Calculated properties

formula  space group  case  method  lowering of its energy by relaxation [eV]  mean bond length within the island [Å]  mean height above the clean terrace [Å]  mean magnetic moment of the island's atoms [μB]
hexagonal Co  P63/mmc, no. 194  triangular cobalt adatom island (15 atoms) on the (0001)-oriented surface, unreconstructed, monolayer-high, unfaulted stacking, 6×6 supercell, A-type step edges (square microfacets)  DFT-PBEsol  0.55  2.421  1.87  1.8